Calculated properties

Task: estimate the r2SCAN+SOC result for a (11-20) slab of SrLaAg2Ge2 (strontium lanthanum silver germanide) (P-3m1, no. 164) (6.8 Å film).
Answer: DOS near EF (about ±0.2 eV) 0.681 states/eV per atom

Task: estimate the LDA result for Hf2NbTe6 (hafnium niobium telluride) (C2/m, no. 12).
Answer: DOS near EF (about ±0.2 eV) 0.519 states/eV per atom

Task: estimate the r²SCAN result for a (100) slab of intermetallic VNi8 (I4/mmm, no. 139) (11.1 Å film) (remark: doubtful).
Answer: DOS near EF (about ±0.2 eV) 0.873 states/eV per atom, spin polarisation near the Fermi level -64.74 % and maximum site-projected spin moment 0.955 μ_B

Q: What does PBEsol give for a (101) slab of intermetallic FeZn (P4/mmm, no. 123) (10.5 Å film)?
A: The DOS near EF (about ±0.2 eV) is 0.811 states/eV per atom, the spin polarisation near the Fermi level is -47.72 % and the maximum site-projected spin moment is 2.441 μ_B.

Q: What does PBEsol give for AgF (silver fluoride) (P63/mmc, no. 194)?
A: The DOS near EF (about ±0.2 eV) is 0.338 states/eV per atom and the Fermi-surface average of vF is 1.369 10⁵ m/s.

Q: What does PBEsol give for a (10-10) slab of AuSn2Sb (gold tin antimonide) (R-3m, no. 166) (3.6 Å film)?
A: The DOS near EF (about ±0.2 eV) is 0.408 states/eV per atom.

Task: estimate the HSE06 result for a (100) slab of body-centered tetragonal Ga (11.2 Å film) (remark: doubtful).
Answer: DOS near EF (about ±0.2 eV) 0.386 states/eV per atom

Task: estimate the r²SCAN result for the (010) surface of Co5PdNi6 (Cmmm) (10.4 Å film).
Answer: DOS near EF (about ±0.2 eV) 0.885 states/eV per atom, spin polarisation near the Fermi level -69.81 % and maximum site-projected spin moment 2.157 μ_B

Task: estimate the r2SCAN+rVV10 result for the (110) surface of Co3Ga2Al (P4/mmm) (4.0 Å film).
Answer: DOS near EF (about ±0.2 eV) 0.450 states/eV per atom, spin polarisation near the Fermi level -29.95 % and maximum site-projected spin moment 1.515 μ_B

Q: What does MGGAC give for a (10-10) slab of intermetallic CaMgAu2 (R-3m, no. 166) (9.4 Å film)?
A: The DOS near EF (about ±0.2 eV) is 0.398 states/eV per atom.

Task: estimate the r2SCAN+rVV10 result for a (100) slab of ordered W0.8Mo0.2 (I4/m, no. 87) (3.5 Å film).
Answer: DOS near EF (about ±0.2 eV) 0.793 states/eV per atom

Q: What does PBEsol give for a (11-20) slab of intermetallic GdCd2 (P6/mmm, no. 191) (9.8 Å film)?
A: The DOS near EF (about ±0.2 eV) is 1.140 states/eV per atom, the spin polarisation near the Fermi level is -20.33 % and the maximum site-projected spin moment is 7.173 μ_B.

Q: What does r²SCAN give for a (001) slab of intermetallic TaPt2 (Pnma, no. 62) (4.3 Å film)?
A: The DOS near EF (about ±0.2 eV) is 0.522 states/eV per atom.

Q: What does HSE03 give for Mg4AuZn3 (R-3m)?
A: The DOS near EF (about ±0.2 eV) is 0.269 states/eV per atom.

Q: What does r2SCAN+rVV10 give for a (110) slab of Ba3Zn2Ge4 (barium zinc germanide) (C2/m, no. 12) (8.2 Å film)?
A: The DOS near EF (about ±0.2 eV) is 0.496 states/eV per atom.

Q: What does r2SCAN+rVV10 give for the (010) surface of Ca2MgPd2 (Immm) (11.7 Å film)?
A: The DOS near EF (about ±0.2 eV) is 0.484 states/eV per atom.

Q: What does HSE12s give for a (110) slab of intermetallic MgSc2Ni (P4/mmm, no. 123) (9.0 Å film)?
A: The DOS near EF (about ±0.2 eV) is 0.772 states/eV per atom.

Task: estimate the HSE06 result for the (110) surface of Ta2Pd (Fmmm) (13.8 Å film).
Answer: DOS near EF (about ±0.2 eV) 0.603 states/eV per atom

Q: What does PBEsol give for a (11-20) film of CaNbB4 (about 8 Å thick)?
A: The DOS near EF (about ±0.2 eV) is 0.411 states/eV per atom.

Task: estimate the r²SCAN result for a (101)-oriented slab of BaCo2N2 (barium cobalt nitride) (about 8 Å thick (on the ordered crystal's own axes)).
Answer: DOS near EF (about ±0.2 eV) 0.439 states/eV per atom

Task: estimate the HSE06 result for a (001) slab of intermetallic Mg2LaPd (Cmcm, no. 63) (12.4 Å film).
Answer: DOS near EF (about ±0.2 eV) 0.363 states/eV per atom

Task: estimate the r2SCAN+D3(BJ) result for a (11-20) slab of TaTi2SiC4 (P3m1, no. 156) (6.5 Å film).
Answer: DOS near EF (about ±0.2 eV) 0.260 states/eV per atom

Q: What does HISS give for a (100) slab of La2AlSi (lanthanum aluminum silicide) (P21/m, no. 11) (11.7 Å film)?
A: The DOS near EF (about ±0.2 eV) is 0.929 states/eV per atom.

Task: estimate the r²SCAN result for a (100) slab of intermetallic WCoNi2 (I4/mmm, no. 139) (3.5 Å film) (remark: doubtful: the cells may be in different spin or electronic states, so their differences needn't come from the stated change).
Answer: DOS near EF (about ±0.2 eV) 1.294 states/eV per atom